Calculated properties

## La2Ni4CoSi3 (space group P-4m2)
MS1 results
net magnetic moment: 0.21 μB per atom